DFT results

DFT-r2SCAN predicts that Ba<sub>3</sub>Al<sub>2</sub>Ge<sub>3</sub> [#63] has a PDOS(E<sub>F</sub>) of barium 5d orbitals per eV per atom of Ba of 0.20, a PDOS(E<sub>F</sub>) of aluminum 3p orbitals per eV per atom of Al of 0.059, a PDOS(E<sub>F</sub>) of germanium 4s orbitals per eV per atom of Ge of 0.012 and a PDOS(E<sub>F</sub>) of germanium 4p orbitals per eV per atom of Ge of 0.17.
DFT-r2SCAN predicts that BaCo2N2 [I4/mcm] has a PDOS(E<sub>F</sub>) of barium 5d orbitals per eV per atom of Ba of 0.18, a PDOS(E<sub>F</sub>) of cobalt 3d orbitals per eV per atom of Co of 0.32 and a PDOS(E<sub>F</sub>) of nitrogen 2p orbitals per eV per atom of N of 0.088.
DFT-r2SCAN predicts that La<sub>3</sub>Al<sub>4</sub>Ge<sub>2</sub> [#12] has a PDOS(E<sub>F</sub>) of lanthanum 5d orbitals per eV per atom of La of 0.62, a PDOS(E<sub>F</sub>) of lanthanum 4f orbitals per eV per atom of La of 0.056, a PDOS(E<sub>F</sub>) of aluminum 3p orbitals per eV per atom of Al of 0.15, a PDOS(E<sub>F</sub>) of germanium 4s orbitals per eV per atom of Ge of 0.012 and a PDOS(E<sub>F</sub>) of germanium 4p orbitals per eV per atom of Ge of 0.091.
DFT-r2SCAN gives CaNiAsH<sub>2</sub> [#194] a PDOS(E<sub>F</sub>) of calcium 3d orbitals per eV per atom of Ca of 0.13, a PDOS(E<sub>F</sub>) of nickel 3d orbitals per eV per atom of Ni of 0.37, a PDOS(E<sub>F</sub>) of arsenic 4s orbitals per eV per atom of As of 0.015, a PDOS(E<sub>F</sub>) of arsenic 4p orbitals per eV per atom of As of 0.39 and a PDOS(E<sub>F</sub>) of hydrogen 1s orbitals per eV per atom of H of 0.033.
DFT-r2SCAN gives ZrIrPtIn [#119] a PDOS(E<sub>F</sub>) of zirconium 4d orbitals per eV per atom of Zr of 0.13, a PDOS(E<sub>F</sub>) of iridium 5d orbitals per eV per atom of Ir of 0.10, a PDOS(E<sub>F</sub>) of platinum 5d orbitals per eV per atom of Pt of 0.084, a PDOS(E<sub>F</sub>) of indium 5s orbitals per eV per atom of In of 0.001 and a PDOS(E<sub>F</sub>) of indium 5p orbitals per eV per atom of In of 0.071.
DFT-r2SCAN predicts that Gd<sub>3</sub>Mg<sub>3</sub>CuIn<sub>2</sub> [#189] has a PDOS(E<sub>F</sub>) of gadolinium 5d orbitals per eV per atom of Gd of 0.77, a PDOS(E<sub>F</sub>) of gadolinium 4f orbitals per eV per atom of Gd of 0.025, a PDOS(E<sub>F</sub>) of copper 3d orbitals per eV per atom of Cu of 0.035, a PDOS(E<sub>F</sub>) of indium 5s orbitals per eV per atom of In of 0.013 and a PDOS(E<sub>F</sub>) of indium 5p orbitals per eV per atom of In of 0.46.
DFT-r2SCAN gives AuSe [#15] a PDOS(E<sub>F</sub>) of gold 5d orbitals per eV per atom of Au of 0.14 and a PDOS(E<sub>F</sub>) of selenium 4p orbitals per eV per atom of Se of 0.32.
DFT-r2SCAN predicts that Fe<sub>4</sub>NiRh<sub>5</sub> [#123] has a PDOS(E<sub>F</sub>) of iron 3d orbitals per eV per atom of Fe of 0.55, a PDOS(E<sub>F</sub>) of nickel 3d orbitals per eV per atom of Ni of 0.92 and a PDOS(E<sub>F</sub>) of rhodium 4d orbitals per eV per atom of Rh of 0.24.
DFT-r2SCAN gives YPd<sub>4</sub>Al<sub>8</sub> [#139] a PDOS(E<sub>F</sub>) of yttrium 4d orbitals per eV per atom of Y of 0.60, a PDOS(E<sub>F</sub>) of palladium 4d orbitals per eV per atom of Pd of 0.17 and a PDOS(E<sub>F</sub>) of aluminum 3p orbitals per eV per atom of Al of 0.18.
DFT-r2SCAN predicts that Ce<sub>3</sub>Ru<sub>2</sub>In<sub>3</sub> [#12] has a PDOS(E<sub>F</sub>) of cerium 5d orbitals per eV per atom of Ce of 0.45, a PDOS(E<sub>F</sub>) of cerium 4f orbitals per eV per atom of Ce of 0.79, a PDOS(E<sub>F</sub>) of ruthenium 4d orbitals per eV per atom of Ru of 0.20, a PDOS(E<sub>F</sub>) of indium 5s orbitals per eV per atom of In of 0.025 and a PDOS(E<sub>F</sub>) of indium 5p orbitals per eV per atom of In of 0.30.
DFT-r2SCAN predicts that Sc<sub>4</sub>CuC<sub>2</sub>S [#187] has a PDOS(E<sub>F</sub>) of scandium 3d orbitals per eV per atom of Sc of 0.61, a PDOS(E<sub>F</sub>) of copper 3d orbitals per eV per atom of Cu of 0.057, a PDOS(E<sub>F</sub>) of carbon 2p orbitals per eV per atom of C of 0.050 and a PDOS(E<sub>F</sub>) of sulfur 3p orbitals per eV per atom of S of 0.027.
DFT-r2SCAN predicts that Ba<sub>3</sub>Pd<sub>2</sub>Zn<sub>9</sub> [#71] has a PDOS(E<sub>F</sub>) of barium 5d orbitals per eV per atom of Ba of 0.66, a PDOS(E<sub>F</sub>) of palladium 4d orbitals per eV per atom of Pd of 0.17 and a PDOS(E<sub>F</sub>) of zinc 3d orbitals per eV per atom of Zn of 0.006.
r2SCAN+rVV10 predicts that Sr<sub>2</sub>BiS<sub>4</sub> [#55] has a PDOS(E<sub>F</sub>) of strontium 4d orbitals per eV per atom of Sr of 0.11, a PDOS(E<sub>F</sub>) of bismuth 6s orbitals per eV per atom of Bi of 0.53, a PDOS(E<sub>F</sub>) of bismuth 6p orbitals per eV per atom of Bi of 0.038 and a PDOS(E<sub>F</sub>) of sulfur 3p orbitals per eV per atom of S of 0.71.
DFT-r2SCAN gives Tb<sub>5</sub>Ni<sub>2</sub>In<sub>4</sub> [#55] a PDOS(E<sub>F</sub>) of terbium 5d orbitals per eV per atom of Tb of 0.84, a PDOS(E<sub>F</sub>) of nickel 3d orbitals per eV per atom of Ni of 0.29, a PDOS(E<sub>F</sub>) of indium 5s orbitals per eV per atom of In of 0.030 and a PDOS(E<sub>F</sub>) of indium 5p orbitals per eV per atom of In of 0.39.
DFT-r2SCAN gives Zr<sub>4</sub>RuPd [#65] a PDOS(E<sub>F</sub>) of zirconium 4d orbitals per eV per atom of Zr of 0.72, a PDOS(E<sub>F</sub>) of ruthenium 4d orbitals per eV per atom of Ru of 0.44 and a PDOS(E<sub>F</sub>) of palladium 4d orbitals per eV per atom of Pd of 0.35.
r2SCAN+U predicts that Sr3Fe2TiO9 [P4/mmm] has a PDOS(E<sub>F</sub>) of strontium 4d orbitals per eV per atom of Sr of 0.001, a PDOS(E<sub>F</sub>) of iron 3d orbitals per eV per atom of Fe of 0.098, a PDOS(E<sub>F</sub>) of titanium 3d orbitals per eV per atom of Ti of 0.011 and a PDOS(E<sub>F</sub>) of oxygen 2p orbitals per eV per atom of O of 0.087.
DFT-r2SCAN predicts that ScMnGe [#62] has a PDOS(E<sub>F</sub>) of scandium 3d orbitals per eV per atom of Sc of 0.87, a PDOS(E<sub>F</sub>) of manganese 3d orbitals per eV per atom of Mn of 0.70, a PDOS(E<sub>F</sub>) of germanium 4s orbitals per eV per atom of Ge of 0.008 and a PDOS(E<sub>F</sub>) of germanium 4p orbitals per eV per atom of Ge of 0.14.
DFT-r2SCAN predicts that Ca<sub>6</sub>CuIn<sub>3</sub> [#11] has a PDOS(E<sub>F</sub>) of calcium 3d orbitals per eV per atom of Ca of 0.35, a PDOS(E<sub>F</sub>) of copper 3d orbitals per eV per atom of Cu of 0.058, a PDOS(E<sub>F</sub>) of indium 5s orbitals per eV per atom of In of 0.018 and a PDOS(E<sub>F</sub>) of indium 5p orbitals per eV per atom of In of 0.26.
DFT-r2SCAN predicts that Mg<sub>4</sub>In<sub>3</sub> [#176] has a PDOS(E<sub>F</sub>) of indium 5s orbitals per eV per atom of In of 0.14 and a PDOS(E<sub>F</sub>) of indium 5p orbitals per eV per atom of In of 0.47.
DFT-r2SCAN gives Ti6NbIn5 [Cmmm] a PDOS(E<sub>F</sub>) of titanium 3d orbitals per eV per atom of Ti of 1.18, a PDOS(E<sub>F</sub>) of niobium 4d orbitals per eV per atom of Nb of 0.63, a PDOS(E<sub>F</sub>) of indium 5s orbitals per eV per atom of In of 0.014 and a PDOS(E<sub>F</sub>) of indium 5p orbitals per eV per atom of In of 0.19.
DFT-r2SCAN predicts that NH4AgCl3 [P-4m2] has a PDOS(E<sub>F</sub>) of silver 4d orbitals per eV per atom of Ag of 0.42, a PDOS(E<sub>F</sub>) of nitrogen 2p orbitals per eV per atom of N of 0.00, a PDOS(E<sub>F</sub>) of hydrogen 1s orbitals per eV per atom of H of 0.00 and a PDOS(E<sub>F</sub>) of chlorine 3p orbitals per eV per atom of Cl of 0.25.
DFT-r2SCAN gives BaYPt<sub>2</sub> [#123] a PDOS(E<sub>F</sub>) of barium 5d orbitals per eV per atom of Ba of 0.51, a PDOS(E<sub>F</sub>) of yttrium 4d orbitals per eV per atom of Y of 0.55 and a PDOS(E<sub>F</sub>) of platinum 5d orbitals per eV per atom of Pt of 0.12.
DFT-r2SCAN gives LaRhIrP<sub>2</sub> [#129] a PDOS(E<sub>F</sub>) of lanthanum 5d orbitals per eV per atom of La of 0.51, a PDOS(E<sub>F</sub>) of lanthanum 4f orbitals per eV per atom of La of 0.095, a PDOS(E<sub>F</sub>) of rhodium 4d orbitals per eV per atom of Rh of 0.81, a PDOS(E<sub>F</sub>) of iridium 5d orbitals per eV per atom of Ir of 0.28 and a PDOS(E<sub>F</sub>) of phosphorus 3p orbitals per eV per atom of P of 0.28.
DFT-r2SCAN gives Gd<sub>2</sub>YMg<sub>3</sub>RhIr<sub>2</sub> [#38] a PDOS(E<sub>F</sub>) of gadolinium 5d orbitals per eV per atom of Gd of 0.58, a PDOS(E<sub>F</sub>) of gadolinium 4f orbitals per eV per atom of Gd of 0.033, a PDOS(E<sub>F</sub>) of yttrium 4d orbitals per eV per atom of Y of 0.57, a PDOS(E<sub>F</sub>) of rhodium 4d orbitals per eV per atom of Rh of 0.22 and a PDOS(E<sub>F</sub>) of iridium 5d orbitals per eV per atom of Ir of 0.29.